Crystal  Symmetry  System  Theory  Result  measured
silica  P6222  -  DFT (LDA)  calculated band gap 5.86 eV  SiO2 (phase not stated): band gap = 9.0 eV (300 K)
Co1 Fe1 Si4  R-3m  P = 10 GPa  rev-vdW-DF2  volume 12.3 Å³ per atom  -
scandium oxide  R-3c  -  DFT (r2SCAN)  c33 265.4 GPa; c44 92.88 GPa  -
ordered CdS0.5Te0.5  P3m1  -  SevenNet-0 (machine-learned potential)  c44 9.26 GPa; Poisson's ratio ν_H in the Hill approximation 0.378; polycrystalline longitudinal sound velocity 3.194 km/s; aggregate shear-wave velocity V_S 1.413 km/s; Debye temperature from elastic constants 151.0 K  -